Computed values

Within r2SCAN + T-matrix and Boltzmann transport, substitutional selenium in diamond cubic Si (1×10²⁰ cm⁻³ of defects in the +2 charge state, neglecting phonon-carrier scattering) (remark: this method missed its lab check on dopants that give free carriers) is found to have a mean phonon-defect scattering rate at 1 THz (mass perturbation only) of 0.095 ns⁻¹, a mean phonon-defect scattering rate at 1.5 THz (mass perturbation only) of 0.58 ns⁻¹, a mean phonon-defect scattering rate at 2 THz (mass perturbation only) of 2.5 ns⁻¹, a mean phonon-defect scattering rate at 3 THz (mass perturbation only) of 56 ns⁻¹, a mean phonon-defect scattering rate at 4 THz (mass perturbation only) of 89 ns⁻¹ and a mean phonon-defect scattering rate at 6 THz (mass perturbation only) of 43 ns⁻¹.
A sulfur-for-carbon substitution in 4H-CSi (4H, hex. C lattice site, uncharged, 1E+20 defects/cc) was studied in PBEsol (partly with r2SCAN force constants) + T-matrix and Boltzmann transport (remark: the same calculation in r2SCAN missed its lab check; from a small supercell, whose images affect the defect strongly), where its mean phonon-defect scattering rate at 2 THz (mass perturbation only) equals 0.043 ns⁻¹, its mean phonon-defect scattering rate at 3 THz (mass perturbation only) equals 0.24 ns⁻¹, its mean phonon-defect scattering rate at 4 THz (mass perturbation only) equals 0.85 ns⁻¹, its mean phonon-defect scattering rate at 6 THz (mass perturbation only) equals 7.0 ns⁻¹, its mean phonon-defect scattering rate at 8 THz (mass perturbation only) equals 35 ns⁻¹ and its mean phonon-defect scattering rate at 12 THz (mass perturbation only) equals 17 ns⁻¹.
A tungsten-for-boron substitution in cubic BP (1×10²⁰ cm⁻³ of defects in the -1 charge state, neglecting phonon-carrier scattering) was studied in r2SCAN + T-matrix and Boltzmann transport (remark: this method missed its lab check on dopants that give free carriers), where its mean phonon-defect scattering rate at 1.5 THz (mass perturbation only) equals 1.5 ns⁻¹, its mean phonon-defect scattering rate at 2 THz (mass perturbation only) equals 6.7 ns⁻¹, its mean phonon-defect scattering rate at 3 THz (mass perturbation only) equals 150 ns⁻¹, its mean phonon-defect scattering rate at 4 THz (mass perturbation only) equals 660 ns⁻¹, its mean phonon-defect scattering rate at 6 THz (mass perturbation only) equals 78 ns⁻¹ and its mean phonon-defect scattering rate at 8 THz (mass perturbation only) equals 69 ns⁻¹.
Within r2SCAN + T-matrix and Boltzmann transport, a lead-for-magnesium substitution in periclase (MgO) (defect conc. 1E20/cm³, charge 0) (remark: this method missed its lab check) is found to have a mean phonon-defect scattering rate at 2 THz (mass perturbation only) of 15 ns⁻¹, a mean phonon-defect scattering rate at 3 THz (mass perturbation only) of 680 ns⁻¹, a mean phonon-defect scattering rate at 4 THz (mass perturbation only) of 150 ns⁻¹, a mean phonon-defect scattering rate at 6 THz (mass perturbation only) of 45 ns⁻¹, a mean phonon-defect scattering rate at 8 THz (mass perturbation only) of 27 ns⁻¹ and a mean phonon-defect scattering rate at 12 THz (mass perturbation only) of 22 ns⁻¹.
P on Al's site in zinc-blende AlAs (F-43m) (charge +2, no free-carrier scattering, 1e20 defects/cm³) was studied in r2SCAN + T-matrix and Boltzmann transport (remark: this method missed its lab check on dopants that give free carriers), where its mean phonon-defect scattering rate at 0.5 THz (mass perturbation only) equals 4.4e-05 ns⁻¹, its mean phonon-defect scattering rate at 1 THz (mass perturbation only) equals 0.00080 ns⁻¹, its mean phonon-defect scattering rate at 1.5 THz (mass perturbation only) equals 0.0050 ns⁻¹, its mean phonon-defect scattering rate at 2 THz (mass perturbation only) equals 0.023 ns⁻¹, its mean phonon-defect scattering rate at 3 THz (mass perturbation only) equals 0.24 ns⁻¹ and its mean phonon-defect scattering rate at 4 THz (mass perturbation only) equals 0.21 ns⁻¹.
Zr on Ga's site in beta-Ga2O3 (C2/m) (octahedral Ga site, charge +1, no free-carrier scattering, 1e20 defects/cm³) was studied in PBEsol (partly with r2SCAN force constants) + T-matrix and Boltzmann transport (remark: the same calculation in r2SCAN missed its lab check on dopants that give free carriers; the longest shear waves are probably too slow), where its mean phonon-defect scattering rate at 1 THz (mass perturbation only) equals 0.0092 ns⁻¹.
Within r2SCAN + T-matrix and Boltzmann transport, an iridium-for-gallium substitution in wurtzite GaN (P63mc) (1×10²⁰ cm⁻³ of defects in the +2 charge state, neglecting phonon-carrier scattering) (remark: this method missed its lab check on dopants that give free carriers) is found to have a mean phonon-defect scattering rate at 1 THz (mass perturbation only) of 0.16 ns⁻¹, a mean phonon-defect scattering rate at 1.5 THz (mass perturbation only) of 1.0 ns⁻¹, a mean phonon-defect scattering rate at 2 THz (mass perturbation only) of 4.7 ns⁻¹, a mean phonon-defect scattering rate at 3 THz (mass perturbation only) of 95 ns⁻¹, a mean phonon-defect scattering rate at 4 THz (mass perturbation only) of 77 ns⁻¹ and a mean phonon-defect scattering rate at 6 THz (mass perturbation only) of 33 ns⁻¹.
As on O's site in wurtzite ZnO (P63mc) (neutral, 1 unpaired electron, 1e20 defects/cm³) was studied in HSE06 (partly with r2SCAN force constants) + T-matrix and Boltzmann transport (remark: the same calculation in r2SCAN missed its lab check; leaves out scattering by the defect's spin or reorientation), where its mean phonon-defect scattering rate at 1.5 THz (mass perturbation only) equals 0.72 ns⁻¹, its mean phonon-defect scattering rate at 2 THz (mass perturbation only) equals 2.7 ns⁻¹, its mean phonon-defect scattering rate at 3 THz (mass perturbation only) equals 17 ns⁻¹ and its mean phonon-defect scattering rate at 4 THz (mass perturbation only) equals 9.7 ns⁻¹.
Substitutional magnesium in diamond (C) (charge state +1, 3 unpaired electrons, free-carrier scattering neglected, defect concentration 1 × 10²⁰ cm⁻³) was studied in PBEsol (partly with r2SCAN force constants) + T-matrix and Boltzmann transport (remark: the same calculation in r2SCAN missed its lab check on dopants that give free carriers; leaves out scattering by the defect's spin or reorientation; from a small supercell, whose images affect the defect strongly), where its mean phonon-defect scattering rate at 4 THz (mass perturbation only) equals 0.050 ns⁻¹, its mean phonon-defect scattering rate at 6 THz (mass perturbation only) equals 0.29 ns⁻¹, its mean phonon-defect scattering rate at 8 THz (mass perturbation only) equals 1.1 ns⁻¹, its mean phonon-defect scattering rate at 12 THz (mass perturbation only) equals 11 ns⁻¹, its mean phonon-defect scattering rate at 16 THz (mass perturbation only) equals 64 ns⁻¹ and its mean phonon-defect scattering rate at 24 THz (mass perturbation only) equals 46 ns⁻¹.
Within HSE06 (partly with r2SCAN force constants) + T-matrix and Boltzmann transport, a sulfur-for-nitrogen substitution in zinc-blende BN (1×10²⁰ cm⁻³ of defects in the +1 charge state, neglecting phonon-carrier scattering) (remark: the same calculation in r2SCAN missed its lab check on dopants that give free carriers) is found to have a mean phonon-defect scattering rate at 3 THz (mass perturbation only) of 0.046 ns⁻¹, a mean phonon-defect scattering rate at 4 THz (mass perturbation only) of 0.16 ns⁻¹, a mean phonon-defect scattering rate at 6 THz (mass perturbation only) of 0.98 ns⁻¹, a mean phonon-defect scattering rate at 8 THz (mass perturbation only) of 4.2 ns⁻¹, a mean phonon-defect scattering rate at 12 THz (mass perturbation only) of 56 ns⁻¹ and a mean phonon-defect scattering rate at 16 THz (mass perturbation only) of 78 ns⁻¹.
An yttrium-for-indium substitution in ZB AsIn (defect conc. 1E20/cm³, charge 0) was studied in HSE06 (partly with r2SCAN force constants) + T-matrix and Boltzmann transport (remark: the same calculation in r2SCAN missed its lab check), where its mean phonon-defect scattering rate at 0.5 THz (mass perturbation only) equals 0.0029 ns⁻¹, its mean phonon-defect scattering rate at 1 THz (mass perturbation only) equals 0.071 ns⁻¹, its mean phonon-defect scattering rate at 1.5 THz (mass perturbation only) equals 1.1 ns⁻¹ and its mean phonon-defect scattering rate at 2 THz (mass perturbation only) equals 4.0 ns⁻¹.
Within PBEsol (partly with r2SCAN force constants) + T-matrix and Boltzmann transport, a carbon-for-gallium substitution in cubic AsGa (1 × 10²⁰ cm⁻³ neutral defects, each with 1 unpaired spin) (remark: the same calculation in r2SCAN missed its lab check; leaves out scattering by the defect's spin or reorientation; the change in the bonds probably reaches beyond the atoms calculated; from a small supercell, whose images affect the defect strongly) is found to have a mean phonon-defect scattering rate at 0.5 THz (mass perturbation only) of 0.0090 ns⁻¹, a mean phonon-defect scattering rate at 1 THz (mass perturbation only) of 0.16 ns⁻¹, a mean phonon-defect scattering rate at 1.5 THz (mass perturbation only) of 1.2 ns⁻¹, a mean phonon-defect scattering rate at 2 THz (mass perturbation only) of 6.3 ns⁻¹, a mean phonon-defect scattering rate at 3 THz (mass perturbation only) of 37 ns⁻¹ and a mean phonon-defect scattering rate at 4 THz (mass perturbation only) of 8.1 ns⁻¹.
A palladium-for-indium substitution in bixbyite In2O3 (indium site of S6 point symmetry, charge q = +1, scattering from mobile carriers omitted, [defect] = 1 × 10²⁶ m⁻³) was studied in PBEsol (partly with r2SCAN force constants) + T-matrix and Boltzmann transport (remark: the same calculation in r2SCAN missed its lab check on dopants that give free carriers), where its mean phonon-defect scattering rate at 0.5 THz (mass perturbation only) equals 9.1e-05 ns⁻¹, its mean phonon-defect scattering rate at 1 THz (mass perturbation only) equals 0.0015 ns⁻¹, its mean phonon-defect scattering rate at 1.5 THz (mass perturbation only) equals 0.0084 ns⁻¹, its mean phonon-defect scattering rate at 2 THz (mass perturbation only) equals 0.033 ns⁻¹, its mean phonon-defect scattering rate at 3 THz (mass perturbation only) equals 0.61 ns⁻¹ and its mean phonon-defect scattering rate at 4 THz (mass perturbation only) equals 0.60 ns⁻¹.
Within r2SCAN + T-matrix and Boltzmann transport, B on Sn's site in rutile SnO2 (P42/mnm) (charge -1, B relaxed off the site, like an interstitial beside a vacancy, no free-carrier scattering, 1e20 defects/cm³) (remark: this method missed its lab check on dopants that give free carriers) is found to have a mean phonon-defect scattering rate at 1.5 THz (mass perturbation only) of 0.57 ns⁻¹, a mean phonon-defect scattering rate at 2 THz (mass perturbation only) of 1.8 ns⁻¹, a mean phonon-defect scattering rate at 3 THz (mass perturbation only) of 9.1 ns⁻¹, a mean phonon-defect scattering rate at 4 THz (mass perturbation only) of 29 ns⁻¹, a mean phonon-defect scattering rate at 6 THz (mass perturbation only) of 63 ns⁻¹ and a mean phonon-defect scattering rate at 8 THz (mass perturbation only) of 38 ns⁻¹.
A cerium-for-aluminum substitution in alpha-Al2O3 (1×10²⁰ cm⁻³ of defects in the +1 charge state, neglecting phonon-carrier scattering) was studied in HSE06 (partly with r2SCAN force constants) + T-matrix and Boltzmann transport (remark: the same calculation in r2SCAN missed its lab check on dopants that give free carriers), where its mean phonon-defect scattering rate at 2 THz (mass perturbation only) equals 1.9 ns⁻¹, its mean phonon-defect scattering rate at 3 THz (mass perturbation only) equals 20 ns⁻¹, its mean phonon-defect scattering rate at 4 THz (mass perturbation only) equals 250 ns⁻¹, its mean phonon-defect scattering rate at 6 THz (mass perturbation only) equals 110 ns⁻¹, its mean phonon-defect scattering rate at 8 THz (mass perturbation only) equals 72 ns⁻¹ and its mean phonon-defect scattering rate at 12 THz (mass perturbation only) equals 42 ns⁻¹.
Within r2SCAN + T-matrix and Boltzmann transport, a beryllium-for-aluminum substitution in AlSb (F-43m) (1×10²⁰ cm⁻³ of defects in the -1 charge state, neglecting phonon-carrier scattering) (remark: this method missed its lab check on dopants that give free carriers) is found to have a mean phonon-defect scattering rate at 0.5 THz (mass perturbation only) of 0.0015 ns⁻¹, a mean phonon-defect scattering rate at 1 THz (mass perturbation only) of 0.028 ns⁻¹, a mean phonon-defect scattering rate at 1.5 THz (mass perturbation only) of 0.25 ns⁻¹, a mean phonon-defect scattering rate at 2 THz (mass perturbation only) of 1.4 ns⁻¹ and a mean phonon-defect scattering rate at 3 THz (mass perturbation only) of 2.3 ns⁻¹.